DFT results

Co5SbO8 (space group C2/c) by r2SCAN+U -> O a-axis RMS displacement at 298 K 0.076 angstrom, root-mean-square displacement of oxygen atoms along b at 298 K 0.075 angstrom, O c-axis RMS displacement at 298 K 0.074 angstrom
NaEuPS4 (space group P21/m) by r2SCAN (remark: has imaginary modes; without LO-TO splitting) -> highest optical phonon frequency at Γ 576 cm^-1